DFT results

[HSEsol] TaW₂S₃Se₃ [Cm, no. 8], 2D sheet, 3-layer-thick film: calculated band-gap energy = 0.00 eV
[HSE06] AgPbBr₃ [Pm, no. 6], neutral Vac_Br center (site 1 of 3), simulation box of 35 atoms: calculated widest DOS gap near the Fermi level EF = 1.754 eV, calculated HOMO-LUMO energy gap ΔEHL = 1.122 eV, net μ_spin per cell = 1 Bohr magnetons, maximum local spin moment = 0.195 Bohr magnetons
[HSE06] MgMoN2 [P63/mmc], Sr substituting for Mg, 1 in 8: calculated widest DOS gap near the Fermi level EF = 1.096 eV, calculated HOMO-LUMO energy gap ΔEHL = 1.096 eV
[PBEsol] BaSrSi [F-43m], (110) surface, 10.9 Å film: calculated smallest direct gap = 0.338 eV
[optB86b-vdW] ordered Hg₀.₄Zn₀.₆Se₀.₈Te₀.₂ [R3m, no. 160], neutral Zn_Te center, simulation box of 40 atoms: calculated HOMO-LUMO energy gap ΔEHL = 0.000 eV
[HSE06] BaZnCr₂O₈ [R3̄, no. 148], neutral Zn_Cr center, simulation box of 36 atoms: calculated widest DOS gap near the Fermi level EF = 2.672 eV, calculated HOMO-LUMO energy gap ΔEHL = 2.672 eV, net μ_spin per cell = 4 Bohr magnetons, maximum local spin moment = 0.964 Bohr magnetons
[r2SCAN] Ba₃ScRu₂O₉ [P3̄m1, no. 164]: average DOS within approximately ±0.4 eV of the Fermi level = 0.476 states/eV per atom, maximum local spin moment = 1.465 Bohr magnetons
[LDA] Mg₅ZnO₆ [P4̄m2, no. 115], (110) surface, thickness t = 4.0 Å: IP = 4.71 eV
[LDA] Sc₃Cu₂AgSe₆ [P3̄1m, no. 162] (remark: doubtful: it includes the strain energy of another functional's geometry): formation energy = -1.05 eV atom⁻¹
[PET-OMat-S (machine-learned potential)] Ba4SrIn6 [P-6m2], Ga substituting for In (10-fold site), 1 in 18: substitutional energy = 0.07 eV
[LDA] ZnAl₃ [C2/m, no. 12]: average DOS within approximately ±0.4 eV of the Fermi level = 0.370 states/eV per atom
[LDA] Co₃CuAl₄ [P4/mmm, no. 123]: calculated band-gap energy = 0.00 eV
[HSE06] MgMnCu₂S₄ [I4̄2m, no. 121]: maximum local spin moment = 3.720 Bohr magnetons
[PBEsol] AgAl7 [R-3m], neutral H interstitial, 32-atom cell: average DOS within approximately ±0.4 eV of the Fermi level = 0.345 states/eV per atom
[PBEsol] ordered KRhSe₁.₅S₀.₅ [Cm, no. 8] (remark: doubtful): direction-averaged optical dielectric constant = 11.45, long-wavelength index of refraction (isotropic average) = 3.384
[r2SCAN] Hf₄Ta₃MoGe₄ [Pm, no. 6]: average DOS within approximately ±0.4 eV of the Fermi level = 0.353 states/eV per atom, E_mix (ref. HfMoGe and HfTaGe, both Pnma) = -23.72 meV per atom
[PBEsol] SrAgSi [P6₃/mmc, no. 194], neutral Ag_Si center, 24-atom simulation cell, with respect to the elemental phases: E_f = 0.38 eV
[r2SCAN] SnGe₈Si₃ [Pm, no. 6], neutral Vac_Si center (site 3 of 3), simulation box of 24 atoms: mean outward NN displacement Δr around the defect = -0.028 Å, largest displacement of a host atom = 0.441 Å
[SevenNet-0 (machine-learned potential)] SrAu2Zn2 [I4/mmm], (100) surface, 4.2 Å film: surface energy σ = 0.65 J/m^2
[HSE06+D3] ordered In₀.₇₅Ga₀.₂₅Te₀.₅Se₀.₅ [Pm, no. 6], 2D sheet, thickness 1 layer (remark: doubtful): IP = 6.09 eV
[DSH] ordered ZnSn₀.₅Si₀.₅N₂ [Pmn2₁, no. 31], Ge_Si center, 1 in every 4 substituted: calculated widest DOS gap near the Fermi level EF = 2.893 eV, calculated HOMO-LUMO energy gap ΔEHL = 2.893 eV
[HSE06] MgIrSn [P4/nmm, no. 129]: cell volume per atom = 19.4 Å³/atom
[GAM] TiNbCAs [P6₃mc, no. 186], neutral Vac_Nb center, 32-atom simulation cell, with respect to the elemental phases (remark: doubtful: it includes the strain energy of another functional's geometry): E_f = 4.24 eV
[SG4] Ir₄Cu₃O₁₂ [Im3̄, no. 204], Au_Cu center, 1 in every 6 substituted: substitutional energy = 1.50 eV
[vdW-DF2] BaRuIrGe₂ [I4̄m2, no. 119], (100) surface, thickness t = 17.1 Å (remark: doubtful: it includes the strain energy of another functional's geometry): surface energy σ = 1.12 J/m^2
[HSE06+D3(BJ)] ordered HfSe₁.₅Te₀.₅ [C2/m, no. 12], Sb_Te center, 1 in every 4 substituted: average DOS within approximately ±0.4 eV of the Fermi level = 0.126 states/eV per atom
[HSE06] Ag₈Ga [I4/mmm, no. 139], neutral Ga_Ag center (next to 10 Ag and 2 Ga), supercell of 27 atoms, under gallium-rich conditions (remark: doubtful: it includes the strain energy of another functional's geometry): E_f = -0.08 eV
[r2SCAN] Ga₆N₅As [Cm, no. 8], neutral Vac_Ga center (site 5 of 6), simulation box of 24 atoms (remark: doubtful: a label or description may not fit the structure that was computed): average DOS within approximately ±0.4 eV of the Fermi level = 0.118 states/eV per atom
[PBEsol+SOC] VSnS4 [P21/c], (001) surface, 9.3 Å film: magnetic moment = 0.14 Bohr magnetons per atom
[r2SCAN] HoCu₂Si₂ [I4/mmm, no. 139], neutral Vac_Ho center, 25-atom simulation cell, with respect to the elemental phases: E_f = 4.61 eV
[TPSS] ordered LaZr₀.₂₅Ti₀.₇₅Si [I4̄2m, no. 121] (remark: doubtful: it includes the strain energy of another functional's geometry): formation energy = -0.58 eV atom⁻¹
[PBEsol] Ba₃Ti₄O₉ [R3̄m, no. 166], neutral Vac_Ti center (site 1 of 2), 32-atom simulation cell, with respect to the elemental phases: E_f = 2.22 eV